formula & symmetry & method & remark & E$_{f}$ [eV/atom] \\
\hline
trigonal InBi$_{4}$Se$_{7}$ & P$\bar{3}$m1 & DFT-HSE06 & doubtful: it includes the strain energy of another functional's geometry & -0.4 \\
cubic Ir$_{5}$NiSe$_{8}$ & F$\bar{4}$3m & mBEEF & doubtful: it includes the strain energy of another functional's geometry & -0.1 \\